{"formula": "SnCdPbS3", "sg": "No. 44", "xc": "r2SCAN", "hole mass (harmonic mean over directions) [m_e]": 0.238}
{"formula": "Au5Mo", "sg": "No. 189", "case": "under biaxial strain of -1% in the (0001) plane", "xc": "MACE-MPA-0 (machine-learned potential)", "volume [Å³ per atom]": 17.4}
{"formula": "Cu4PtNb", "sg": "No. 216", "case": "under biaxial strain of +3.6% in the (001) plane", "xc": "HSE06", "density of states within about 0.2 eV of the Fermi level [states/eV per atom]": 0.409}
{"formula": "Pd3HfSi5", "sg": "No. 44", "xc": "LAK", "density of states within about 0.2 eV of the Fermi level [states/eV per atom]": 0.283}
{"formula": "Zn2PbBaO2S2", "sg": "No. 156", "xc": "vdW-DF3-opt2", "calculated smallest direct gap [eV]": 2.203}
{"formula": "LaTeO", "sg": "Cmce", "case": "+1.5% biaxial strain in the (001) plane", "xc": "SevenNet-l3i5 (machine-learned potential)", "volume [Å³ per atom]": 24.2}
{"formula": "Sn2Cu", "sg": "No. 225", "case": "in the IrSn2 lattice", "xc": "r2SCAN", "bulk modulus [GPa]": 83}
{"formula": "Ag3GeF7", "sg": "R3m", "case": "+1.5% uniaxial strain along [11-20]", "xc": "SevenNet-l3i5 (machine-learned potential)", "energy relative to the unstrained cell [meV/atom]": 0.255, "uniaxial stress, positive in tension [GPa]": 0.414}